InGaAl2Se6 (R3) | DFT (PBE) | mixing enthalpy with respect to R3c InAlSe3 and R3c GaAlSe3 2.818 meV atom⁻¹